According to HSE06, a neutral S vacancy in Rb2Zn2OS2 in C2/m (28-atom cell, from the pure elements) (remark: doubtful: it includes the strain energy of another functional's geometry) has an E<sub>form</sub> of 3.66 eV.
According to rev-vdW-DF2, a neutral missing S atom (VS) (site 2 of 3) in TiPtS<sub>3</sub>Se in Cm, No. 8 (supercell size: 36 atoms, reference: pure elements) (remark: doubtful: it includes the strain energy of another functional's geometry) has an E<sub>form</sub> of 2.02 eV.
At the PBEsol level, a neutral missing Se atom (VSe) (next to 2 Cd and 2 Zn) in Cd<sub>3</sub>HgZn<sub>2</sub>Se<sub>6</sub> in Cm, No. 8 (supercell size: 36 atoms, reference: pure elements) shows an E<sub>form</sub> of 2.62 eV.
According to PET-OMAD-S (machine-learned potential), a neutral Ti-on-Cu antisite (TiCu) in Ti<sub>6</sub>CuZn in P4/mmm, No. 123 (supercell size: 32 atoms, reference: pure elements) has an E<sub>form</sub> of 0.34 eV.
At the LDA level, neutral interstitial H (H<sub>i</sub>) in Ba<sub>2</sub>HgAsBi in Cc, No. 9 (supercell size: 30 atoms, reference: pure elements) (remark: doubtful: it includes the strain energy of another functional's geometry) shows an E<sub>form</sub> of 0.27 eV.
According to r2SCAN, a neutral Sn vacancy (site 2 of 6) in Sn3Ge3Si in Imm2 (28-atom cell, from the pure elements) (remark: doubtful: a label or description may not fit the structure that was computed) has an E<sub>form</sub> of 2.07 eV.
At the SevenNet-l3i5 (machine-learned potential) level, a neutral Te vacancy in MgCd2S2Te in P3m1 (24-atom cell, from the pure elements) shows an E<sub>form</sub> of 1.66 eV.
According to vdW-DF2, a neutral missing N atom (VN) (site 4 of 6) in ZrTi<sub>4</sub>NbN<sub>6</sub> in P3m1, No. 156 (supercell size: 48 atoms, reference: pure elements) (remark: doubtful: it includes the strain energy of another functional's geometry) has an E<sub>form</sub> of 2.61 eV.
According to PBEsol, a neutral missing Pt atom (VPt) (next to 11 Pt and 1 Te) in Pt<sub>8</sub>Te in I4/mmm, No. 139 (27-atom host supercell, Pt-rich regime) has an E<sub>form</sub> of 0.81 eV.
At the LDA level, a neutral Al-on-In antisite (AlIn) (site 1 of 3) in In<sub>5</sub>AlAs<sub>6</sub> in R3, No. 146 (supercell size: 24 atoms, reference: pure elements) (remark: doubtful: it includes the strain energy of another functional's geometry) shows an E<sub>form</sub> of -0.41 eV.
According to r2SCAN, a neutral Cu-on-Ge antisite (CuGe) in Au<sub>8</sub>CuGe<sub>2</sub> in C2/m, No. 12 (supercell size: 33 atoms, reference: pure elements) (remark: doubtful) has an E<sub>form</sub> of -0.49 eV.
At the HSE06 level, a neutral missing As atom (VAs) (site 1 of 2) in ordered InAs<sub>0.8</sub>Sb<sub>0.2</sub> in Cm, No. 8 (supercell size: 30 atoms, reference: pure elements) (remark: doubtful: it includes the strain energy of another functional's geometry) shows an E<sub>form</sub> of 2.91 eV.